CuF3 (P6322) (-3% biaxial strain in the (10-10) plane) was studied in GAM, where its lowest ω_opt(Γ) (< 0 if imaginary) equals 151.0 cm^-1.
Within TM, cubic TaCuCo4 (F-43m, No. 216) is found to have a magnetization M of 0.52 μ_B/atom.
trigonal PdCd2 (P-3m1, No. 164) was studied in HSE06, where its elastic Debye temperature θ_D equals 162.8 K.
Within PBEsol, CdZnPb2As4 (I-4) is found to have a mean atomic volume of 27.8 A^3/atom.
Within PBEsol, Ti6Mn4CoPd (I4/mmm) is found to have a lowest ω_opt(Γ) (< 0 if imaginary) of 85.19 cm^-1.
Within WC, tetragonal ScPt2Si2 (I4/mmm, No. 139) is found to have an average DOS within approximately ±0.2 eV of the Fermi level of 0.616 states/eV per atom.
CuAlSnSe4 (I-4) (+2% biaxial strain in the (001) plane, other dimensions held) was studied in PBEsol (remark: without LO-TO splitting), where its highest phonon wavenumber at q = 0 (without LO–TO splitting) equals 333 cm^-1.
Within r2SCAN, triclinic WAlS3O (P-1, No. 2) is found to have a S-wave velocity of the polycrystalline material of 3.014 km s⁻¹ and an elastic Debye temperature θ_D of 378.8 K.
orthorhombic Mg2CuZnO4 (Pmm2, No. 25) was studied in SG4, where its calculated energy gap equals 0.00 eV.
tetragonal BaGaAlSe4 (P4/nbm, No. 125) ((001) plane strained biaxially by -0.75%) was studied in rVV10, where its lowest ω_opt(Γ) (< 0 if imaginary) equals 29.18 cm^-1.
Within r2SCAN, Ag2TeI4 (I4/m) (-0.8% biaxial strain in the (100) plane) (remark: without LO-TO splitting) is found to have a highest phonon wavenumber at q = 0 (without LO–TO splitting) of 135 cm^-1.
Within r2SCAN, Pt2Al3 (P-3m1) is found to have a room-temperature resistivity of 6.0 uOhm cm.
cubic Mg2HgGe (Fm-3m, No. 225) was studied in r2SCAN (remark: without LO-TO splitting), where its highest phonon wavenumber at q = 0 (without LO–TO splitting) equals 198 cm^-1.
trigonal Ga4P3As (P3m1, No. 156) was studied in PBEsol+D3(BJ), where its mean atomic volume equals 20.7 A^3/atom.
anti-ReO3 Cu3N (uniaxially strained by +1.5% along [111]) was studied in r2SCAN, where its lowest ω_opt(Γ) (< 0 if imaginary) equals 87.48 cm^-1.
cubic Mg3HgSe4 (P-43m, No. 215) was studied in PET-OMAD-S (machine-learned potential), where its mean atomic volume equals 26.8 A^3/atom.